According to r2SCAN+DMFT at 600 K with a fixed double counting, paramagnetic, with an assumed rate for phonons, CoPt2 (#71) (double counting: fixed, bands: r2scan, kelvin: 600) has a resistivity at 600 K by DMFT of 29 μΩ cm.